First-principles data

- Al3Ni4Sc (#166): r2SCAN magnetic moment per atom 0.00 μB/atom
- Ni3O6V2 (#2): r2SCAN+U largest atomic magnetic moment 1.66 μ_B, μ0M 0.00 T, energy change from FM to the most stable non-FM ordering -15 meV per magnetic atom
- V2O3 (P-1): r2SCAN+U decomposition energy ΔEd (compound minus competing phases) 27 meV/atom
- Nb5Si2 (#12): r2SCAN density 7.43 g/cm^3, decomposition energy ΔEd (compound minus competing phases) 51 meV/atom, cohesive energy 6.44 eV per atom, N(EF) 0.68 per eV per atom